When LiVSe2 (space group R3m) is calculated with DFT (PBEsol) (remark: doubtful), the direction-averaged optical dielectric constant is 16.68 and the polarization-averaged long-wavelength refractive index is 4.084. When Ge2MgO7Sn (space group No. 5) is calculated with r2SCAN+D3(BJ)-ATM, the direction-averaged optical dielectric constant is 3.324 and the polarization-averaged long-wavelength refractive index is 1.823. We ran DFT (PBEsol) on cubic BaTiO3 (space group Pm-3m) and found that its direction-averaged optical dielectric constant is 6.764, its polarization-averaged long-wavelength refractive index is 2.601 and its refractive index difference ne − no is 0.000. As measured, it has a refractive index of 2.42 (cubic, mean index). As measured, BaTiO3 (P4mm) has an electronic permittivity of 5.8 (square of refractive index) and a size of the birefringence of 0.056 (single crystal, at 546 nm, 298 K). When Ba4Bi3Hg4K4Sb (space group No. 215) is calculated with DFT (PBEsol) (remark: doubtful), the direction-averaged optical dielectric constant is 20.04 and the polarization-averaged long-wavelength refractive index is 4.477. We ran DFT (PBEsol) on CaO3Pt (space group No. 182) and found that its direction-averaged optical dielectric constant is 4.882 and its polarization-averaged long-wavelength refractive index is 2.210. When Cl2Cs2I2Sn (space group No. 139) is calculated with DFT (PBEsol) (remark: doubtful), the direction-averaged optical dielectric constant is 4.903 and the polarization-averaged long-wavelength refractive index is 2.214. When alpha-AlLiO2 is calculated with DFT (PBEsol), the direction-averaged optical dielectric constant is 3.113, the polarization-averaged long-wavelength refractive index is 1.764 and the refractive index difference ne − no is -0.053. In the lab, AlLiO2 (phase not stated) shows a refractive index of 1.624 (at 589 nm, in the basal plane). We ran DFT (PBEsol) on MgSc2Se4 spinel (remark: doubtful) and found that its direction-averaged optical dielectric constant is 7.792 and its polarization-averaged long-wavelength refractive index is 2.791.